Calculated properties

With r²SCAN+rVV10, we obtain for the tetragonal Fe2Al(100) surface (space group I4/mmm, No. 139) (7.2 Å slab) a work function of 3.9 eV.
With DFT-HSE06, we obtain for the tetragonal Ba2Ag3Se2S2(100) surface (space group I4/mmm, No. 139) (9.5 Å slab) a work function of 5.2 eV.
Calculations on the tetragonal Ti5Rh4Pd(101) surface (space group P4/mmm, No. 123) (11.5 Å slab) with DFT-r2SCAN yield a work function of 3.8 eV.
Calculations on the orthorhombic Mn5Ga6(001) surface (space group Immm, No. 71) (5.9 Å slab) with LDA+SOC yield a work function of 4.6 eV.
Calculations on the (010) surface of Cd4S3Se (space group C2/m) (9.6 Å film) with DFT (LDA) yield a work function of 5.2 eV.
With DFT (LDA), we obtain for Sb on the Se site (3-fold site) in a sheet of zirconium triselenide (16.7% Sb-doped) (remark: doubtful: the cells may differ in a second way, such as a distortion that only some of them made, so their differences needn't come from the stated change) a work function of 5.3 eV.
With DFT (LDA), we obtain for the tetragonal Pd5Ni(110) surface (space group P4/mmm, No. 123) (7.7 Å slab) a work function of 5.3 eV.
Calculations on a nanosheet of monoclinic GeSbTe3 (space group P2_1/m, No. 11) (1 monolayer) with r²SCAN+rVV10 yield a work function of 5.0 eV.
With rev-vdW-DF2, we obtain for the hexagonal ZrOsAs(10-10) surface (space group P-62m, No. 189) (17.0 Å slab) a work function of 3.9 eV.
Calculations on a (001) slab of indium monoselenide (t ≈ 9 Å, outermost In atoms replaced with Ga) with DFT (LDA) yield a work function of 4.7 eV.
With DFT (LDA), we obtain for the trigonal CaCu2As2(11-20) surface (space group P-3m1, No. 164) (6.0 Å slab) a work function of 4.3 eV.
Calculations on a (110) slab of Pt3Pd2 (approx. thickness: 8 Å, orientation: {100} (parent cubic basis)) with DFT (LDA) yield a work function of 5.7 eV.
Calculations on the cubic MgPtCuIn(110) surface (space group F-43m, No. 216) (4.5 Å slab) with DFT-r2SCAN yield a work function of 3.8 eV.
Calculations on the (110) surface of WNi3Zn2 (space group P4/mmm) (5.6 Å film) with DFT-r2SCAN yield a work function of 4.6 eV.
Calculations on the (001) surface of Hf8Al (space group I4/mmm) (6.4 Å film) with DFT-PBEsol yield a work function of 3.9 eV.
Calculations on the trigonal CoAl5(10-10) surface (space group P-3m1, No. 164) (12.1 Å slab) with DFT-HSE06 (remark: doubtful) yield a work function of 4.1 eV.